crystal	space group	case	theory	remark	result
zirconium disilicide	Cmcm	unsupported (001) film with a thickness of 1.83 nm, made, 10-monolayer film, J ∥ [100], 300 K	PBEsol on rescaled r2SCAN geometries	not checked against measurements	ballistic Landauer conductance per width 5.96 G₀/nm; ballistic conductance per unit area 0.254 ×10¹⁵ S/m²; ballistic conductance per unit area relative to bulk 0.747; conductivity ratio σ/σ_bulk assuming equal, constant relaxation times 0.471
PtAl	P213	free-standing 1.22 nm thick (100) film, 10 atomic layers, both faces Al/Pt-terminated and cut 0.92 Å above the next Al/Pt layer, with 4.2 H atoms/nm² adsorbed in an ordered layer on the top face, 300 K, current along the less conductive in-plane <100> axis	DFT (r2SCAN)	not checked against measurements	ballistic Landauer conductance per width 4.25 G₀/nm; ballistic conductance per unit area 0.270 ×10¹⁵ S/m²; ballistic conductance per unit area relative to bulk 1.34; conductivity ratio σ/σ_bulk assuming equal, constant relaxation times 1.09; fraction of the adsorbate-free film's ballistic conductance along the same lattice direction 0.851
molybdenum disilicide	I4/mmm	unsupported (101) film with a thickness of 1.19 nm, made, 12 atomic planes, both sides ending in Si 0.99 Å above the adjacent Mo plane as cut, ordered F overlayer adsorbed on the upper side at 7.4 atoms nm⁻², current in the [010] direction at 300 K	RPBE on rescaled r2SCAN geometries	not checked against measurements	ballistic Landauer conductance per width 4.41 G₀/nm; ballistic conductance per unit area 0.286 ×10¹⁵ S/m²; ballistic conductance per unit area relative to bulk 2.56; conductivity ratio σ/σ_bulk assuming equal, constant relaxation times 1.74; fraction of the adsorbate-free film's ballistic conductance along the same lattice direction 0.589
niobium disilicide	P6_222	unsupported (10-11) film with a thickness of 0.78 nm, made, atomic layers: 20, termination: Si on both faces, as-cut spacing to next Si layer: 0.67 Å, temperature: 300 K, transport direction: [1-210]	DFT (r2SCAN)	not checked against measurements; partly reconstructed from the ideal cut	G_ball/W (ΔE_F = -0.2 eV) 1.85 G₀/nm; G_ball/W (ΔE_F = -0.1 eV) 1.32 G₀/nm; G_ball/W (ΔE_F = +0.1 eV) 1.70 G₀/nm; G_ball/W (ΔE_F = +0.2 eV) 1.18 G₀/nm
osmium monosilicide	Pm-3m	unsupported (110) film with a thickness of 0.42 nm, made, 2-monolayer film, J ∥ [1-10], 300 K	PBEsol + non-self-consistent spin-orbit coupling on rescaled r2SCAN geometries	not checked against measurements	G_ball/W (ΔE_F = -0.2 eV) 4.92 G₀/nm; G_ball/W (ΔE_F = -0.1 eV) 4.24 G₀/nm; G_ball/W (ΔE_F = +0.1 eV) 5.42 G₀/nm; G_ball/W (ΔE_F = +0.2 eV) 5.80 G₀/nm
ditantalum nitride	P-3m1	unsupported (0001) film with a thickness of 1.47 nm, made, 9 atomic planes, Ta termination top and bottom, bulk-truncated d_12(Ta–N) = 1.26 Å, 300 K, I ∥ [11-20]	DFT (r2SCAN)	not checked against measurements	ballistic Landauer conductance per width 8.52 G₀/nm; ballistic conductance per unit area 0.449 ×10¹⁵ S/m²; ballistic conductance per unit area relative to bulk 0.639; conductivity ratio σ/σ_bulk assuming equal, constant relaxation times 0.466
copper	Fm-3m	unsupported (110) film with a thickness of 1.14 nm, made, slab of 9 atomic layers, ordered H adlayer (5.5 atoms/nm²) on the top surface, 300 K, transport along [001]	PBEsol on rescaled r2SCAN geometries	not checked against measurements	G_ball/W (ΔE_F = -0.2 eV) 10.1 G₀/nm; G_ball/W (ΔE_F = -0.1 eV) 11.2 G₀/nm; G_ball/W (ΔE_F = +0.1 eV) 11.2 G₀/nm; G_ball/W (ΔE_F = +0.2 eV) 11.6 G₀/nm
Pt2Si	I4/mmm	free-standing 1.89 nm thick (001) film, 13 atomic layers, both faces Si-terminated, 300 K, current along [110]	RPBE on rescaled r2SCAN geometries	not checked against measurements	G_ball/W (ΔE_F = -0.2 eV) 10.7 G₀/nm; G_ball/W (ΔE_F = -0.1 eV) 10.3 G₀/nm; G_ball/W (ΔE_F = +0.1 eV) 10.4 G₀/nm; G_ball/W (ΔE_F = +0.2 eV) 10.2 G₀/nm
copper dialuminide	I4/mcm	unsupported (101) film with a thickness of 0.75 nm, made, 12 atomic planes, both sides ending in Al 0.34 Å above the adjacent Cu plane as cut, ordered F overlayer adsorbed on the upper side at 4.3 atoms nm⁻², current in the [010] direction at 300 K	RPBE on rescaled r2SCAN geometries	not checked against measurements	ballistic Landauer conductance per width 6.15 G₀/nm; ballistic conductance per unit area 0.624 ×10¹⁵ S/m²; ballistic conductance per unit area relative to bulk 0.662; conductivity ratio σ/σ_bulk assuming equal, constant relaxation times 0.330; fraction of the adsorbate-free film's ballistic conductance along the same lattice direction 0.940
HfSi2	Cmcm	free-standing 1.7 nm thick (010) film, 11 atomic layers, both faces Si-terminated and cut 2.10 Å above the next Hf layer, 300 K, current along [001]	PBEsol on rescaled r2SCAN geometries	not checked against measurements	ballistic Landauer conductance per width 12.0 G₀/nm; ballistic conductance per unit area 0.547 ×10¹⁵ S/m²; ballistic conductance per unit area relative to bulk 1.30; conductivity ratio σ/σ_bulk assuming equal, constant relaxation times 1.14
Al3Os2	I4/mmm	unsupported (110) film with a thickness of 0.22 nm, made, 1 monolayer, 300 K, transport along [1-10]	PBEsol on rescaled r2SCAN geometries	not checked against measurements	ballistic Landauer conductance per width 3.26 G₀/nm; ballistic conductance per unit area 1.15 ×10¹⁵ S/m²; ballistic conductance per unit area relative to bulk 1.99; conductivity ratio σ/σ_bulk assuming equal, constant relaxation times 2.07; relative contribution of the majority spin channel to the total ballistic conductance 44 %
gold	Fm-3m	unsupported (111) film with a thickness of 1.19 nm, made, slab of 5 atomic layers, ordered N adlayer (6.8 atoms/nm²) on the top surface, 300 K, transport along [1-21]	PBEsol + non-self-consistent spin-orbit coupling on rescaled r2SCAN geometries	not checked against measurements	ballistic Landauer conductance per width 8.77 G₀/nm; ballistic conductance per unit area 0.577 ×10¹⁵ S/m²; ballistic conductance per unit area relative to bulk 0.653; conductivity ratio σ/σ_bulk assuming equal, constant relaxation times 0.416; fraction of the adsorbate-free film's ballistic conductance along the same lattice direction 0.657
tantalum carbide	Fm-3m	unsupported (111) film with a thickness of 0.64 nm, made, 5 atomic layers, Ta-terminated on both sides, T = 300 K, transport along [1-21]	PBEsol + non-self-consistent spin-orbit coupling on rescaled r2SCAN geometries	not checked against measurements	ballistic Landauer conductance per width 7.77 G₀/nm; ballistic conductance per unit area 0.939 ×10¹⁵ S/m²; ballistic conductance per unit area relative to bulk 0.844; conductivity ratio σ/σ_bulk assuming equal, constant relaxation times 0.368
tantalum nitride	P-6m2	unsupported (0001) film with a thickness of 1.3 nm, made, conduction along [1-100] at 300 K, ordered array of 6.7 chlorine adatoms per nm² on the upper face of 9 atomic layers ending in tantalum on both sides	PBEsol on rescaled r2SCAN geometries	not checked against measurements; a slightly lower magnetic state may exist; the adsorbed atoms are so close that they probably repel and overlap	ballistic Landauer conductance per width 4.77 G₀/nm; ballistic conductance per unit area 0.286 ×10¹⁵ S/m²; ballistic conductance per unit area relative to bulk 6.17; conductivity ratio σ/σ_bulk assuming equal, constant relaxation times 5.32
iridium monosilicide	Pnma	unsupported (101) film with a thickness of 1.25 nm, made, 18 atomic planes, Ir termination top and bottom, bulk-truncated d_12(Ir–Si) = 0.21 Å, 300 K, I ∥ [010]	RPBE on rescaled r2SCAN geometries	not checked against measurements; functionals differ widely on its moments	ballistic Landauer conductance per width 10.1 G₀/nm; ballistic conductance per unit area 0.619 ×10¹⁵ S/m²; ballistic conductance per unit area relative to bulk 0.916; conductivity ratio σ/σ_bulk assuming equal, constant relaxation times 0.728
molybdenum	Im-3m	unsupported (111) film with a thickness of 1.18 nm, made, slab of 13 atomic layers, ordered N adlayer (5.8 atoms/nm²) on the top surface, 300 K, transport along [10-1]	DFT (r2SCAN)	not checked against measurements	ballistic Landauer conductance per width 6.53 G₀/nm; ballistic conductance per unit area 0.427 ×10¹⁵ S/m²; ballistic conductance per unit area relative to bulk 0.371; conductivity ratio σ/σ_bulk assuming equal, constant relaxation times 0.107; fraction of the adsorbate-free film's ballistic conductance along the same lattice direction 0.900
vanadium disilicide	P6_222	unsupported (0001) film with a thickness of 1.9 nm, made, 9-monolayer film, J ∥ [10-10], 300 K	DFT (r2SCAN)	not checked against measurements; magnetic here, unlike the bulk, perhaps spuriously	ballistic Landauer conductance per width 6.32 G₀/nm; ballistic conductance per unit area 0.258 ×10¹⁵ S/m²; ballistic conductance per unit area relative to bulk 0.642; conductivity ratio σ/σ_bulk assuming equal, constant relaxation times 0.705; relative contribution of the majority spin channel to the total ballistic conductance 46 %
niobium arsenide	I4_1md	unsupported (100) film with a thickness of 0.69 nm, made, slab of 4 atomic layers, ordered O adlayer (2.4 atoms/nm²) on the top surface, 300 K, transport along [010]	RPBE on rescaled r2SCAN geometries	not checked against measurements; a slightly lower magnetic state may exist	ballistic Landauer conductance per width 2.64 G₀/nm; ballistic conductance per unit area 0.292 ×10¹⁵ S/m²; ballistic conductance per unit area relative to bulk 5.47; conductivity ratio σ/σ_bulk assuming equal, constant relaxation times 2.20
TaSi2	P6222	free-standing 2.4 nm thick (0001) film, 11 atomic layers, 300 K, current along [11-20]	RPBE on rescaled r2SCAN geometries	not checked against measurements	ballistic Landauer conductance per width 13.1 G₀/nm; ballistic conductance per unit area 0.419 ×10¹⁵ S/m²; ballistic conductance per unit area relative to bulk 1.13; conductivity ratio σ/σ_bulk assuming equal, constant relaxation times 0.843
tungsten carbide	P-6m2	unsupported (11-20) film with a thickness of 3.06 nm, made, 21-monolayer film, J ∥ [0001], 300 K	PBEsol + non-self-consistent spin-orbit coupling on rescaled r2SCAN geometries	not checked against measurements; functionals differ widely on its moments	ballistic Landauer conductance per width 12.3 G₀/nm; ballistic conductance per unit area 0.312 ×10¹⁵ S/m²; ballistic conductance per unit area relative to bulk 1.30; conductivity ratio σ/σ_bulk assuming equal, constant relaxation times 0.942
rhenium	P6_3/mmc	unsupported (10-11) film with a thickness of 0.42 nm, made, 4 atomic layers, both surfaces Re-terminated and cleaved 0.35 Å above the next layer, T = 300 K, transport along [11-2-3]	PBEsol on rescaled r2SCAN geometries	not checked against measurements	ballistic Landauer conductance per width 5.29 G₀/nm; ballistic conductance per unit area 0.976 ×10¹⁵ S/m²; ballistic conductance per unit area relative to bulk 0.685; conductivity ratio σ/σ_bulk assuming equal, constant relaxation times 0.293
AlOs	Pm-3m	unsupported (111) film with a thickness of 1.82 nm, made, 21 atomic layers, Al-terminated on both sides, T = 300 K, transport along [10-1]	RPBE on rescaled r2SCAN geometries	not checked against measurements	ballistic Landauer conductance per width 18.9 G₀/nm; ballistic conductance per unit area 0.799 ×10¹⁵ S/m²; ballistic conductance per unit area relative to bulk 0.599; conductivity ratio σ/σ_bulk assuming equal, constant relaxation times 0.316
PdSi	Pnma	free-standing 1.68 nm thick (100) film, 24 atomic layers, both faces Si-terminated and cut 0.97 Å above the next Pd layer, 300 K, current along [010]	PBEsol + non-self-consistent spin-orbit coupling on rescaled r2SCAN geometries	not checked against measurements	G_ball/W (ΔE_F = -0.2 eV) 9.23 G₀/nm; G_ball/W (ΔE_F = -0.1 eV) 8.49 G₀/nm; G_ball/W (ΔE_F = +0.1 eV) 8.21 G₀/nm; G_ball/W (ΔE_F = +0.2 eV) 8.40 G₀/nm
titanium aluminide	P4/mmm	unsupported (111) film with a thickness of 3.01 nm, made, orientations relative to the four-atom cell axes, thickness of 13 atomic planes, conduction along [11-2] at 300 K	DFT (r2SCAN)	not checked against measurements; magnetic here, unlike the bulk, perhaps spuriously; functionals differ widely on its moments	ballistic Landauer conductance per width 18.2 G₀/nm; ballistic conductance per unit area 0.468 ×10¹⁵ S/m²; ballistic conductance per unit area relative to bulk 0.588; conductivity ratio σ/σ_bulk assuming equal, constant relaxation times 0.433; relative contribution of the majority spin channel to the total ballistic conductance 54 %
titanium trialuminide	I4/mmm	unsupported (001) film with a thickness of 3.21 nm, made, Al3Ti-type (D022), 15 atomic planes, Al-terminated top and bottom, 300 K, transport direction [010]	PBEsol on rescaled r2SCAN geometries	not checked against measurements	ballistic Landauer conductance per width 16.0 G₀/nm; ballistic conductance per unit area 0.387 ×10¹⁵ S/m²; ballistic conductance per unit area relative to bulk 0.704; conductivity ratio σ/σ_bulk assuming equal, constant relaxation times 0.593
silver	Fm-3m	unsupported (111) film with a thickness of 1.19 nm, made, slab of 5 atomic layers, ordered N adlayer (6.9 atoms/nm²) on the top surface, 300 K, transport along [1-21]	PBEsol on rescaled r2SCAN geometries	not checked against measurements; functionals differ widely on its moments	ballistic Landauer conductance per width 9.47 G₀/nm; ballistic conductance per unit area 0.627 ×10¹⁵ S/m²; ballistic conductance per unit area relative to bulk 0.708; conductivity ratio σ/σ_bulk assuming equal, constant relaxation times 0.388; fraction of the adsorbate-free film's ballistic conductance along the same lattice direction 0.725
Os	P63/mmc	free-standing 0.65 nm thick (0001) film, 3 atomic layers, with 7.7 O atoms/nm² adsorbed in an ordered layer on the top face, 300 K, current along [11-20]	PBEsol + non-self-consistent spin-orbit coupling on rescaled r2SCAN geometries	not checked against measurements	ballistic Landauer conductance per width 7.41 G₀/nm; ballistic conductance per unit area 0.889 ×10¹⁵ S/m²; ballistic conductance per unit area relative to bulk 0.788; conductivity ratio σ/σ_bulk assuming equal, constant relaxation times 0.450; fraction of the adsorbate-free film's ballistic conductance along the same lattice direction 0.611
Al3Pt2	P-3m1	unsupported (10-10) film with a thickness of 0.8 nm, made, 7 atomic layers, Al-terminated on both sides, T = 300 K, transport along [1-210]	PBEsol on rescaled r2SCAN geometries	not checked against measurements	G_ball/W (ΔE_F = -0.2 eV) 3.29 G₀/nm; G_ball/W (ΔE_F = -0.1 eV) 3.05 G₀/nm; G_ball/W (ΔE_F = +0.1 eV) 2.99 G₀/nm; G_ball/W (ΔE_F = +0.2 eV) 4.71 G₀/nm
ScAl	Pm-3m	free-standing 1.07 nm thick (111) film, 11 atomic layers, both faces Al-terminated, 300 K, current along [1-21]	PBEsol on rescaled r2SCAN geometries	not checked against measurements	ballistic Landauer conductance per width 4.76 G₀/nm; ballistic conductance per unit area 0.347 ×10¹⁵ S/m²; ballistic conductance per unit area relative to bulk 0.921; conductivity ratio σ/σ_bulk assuming equal, constant relaxation times 0.550
HfAl3	I4/mmm	unsupported (112) film with a thickness of 1.17 nm, made, Al3Ti-type (D0₂₂), 5 atomic layers, at 300 K, current direction [11-1]	RPBE on rescaled r2SCAN geometries	not checked against measurements	G_ball/W (ΔE_F = -0.2 eV) 5.90 G₀/nm; G_ball/W (ΔE_F = -0.1 eV) 5.63 G₀/nm; G_ball/W (ΔE_F = +0.1 eV) 7.04 G₀/nm; G_ball/W (ΔE_F = +0.2 eV) 6.73 G₀/nm
AuAl2	Fm-3m	free-standing 1.73 nm thick (111) film, 15 atomic layers, both faces Al-terminated and cut 0.87 Å above the next Au layer, 300 K, current along [10-1]	RPBE on rescaled r2SCAN geometries	not checked against measurements	G_ball/W (ΔE_F = -0.2 eV) 13.3 G₀/nm; G_ball/W (ΔE_F = -0.1 eV) 14.1 G₀/nm; G_ball/W (ΔE_F = +0.1 eV) 13.8 G₀/nm; G_ball/W (ΔE_F = +0.2 eV) 12.8 G₀/nm
Al3Cu2	P-3m1	unsupported (11-20) film with a thickness of 0.41 nm, made, 2-monolayer film, J ∥ [1-100], 300 K	RPBE on rescaled r2SCAN geometries	not checked against measurements	ballistic Landauer conductance per width 4.01 G₀/nm; ballistic conductance per unit area 0.744 ×10¹⁵ S/m²; ballistic conductance per unit area relative to bulk 1.20; conductivity ratio σ/σ_bulk assuming equal, constant relaxation times 1.03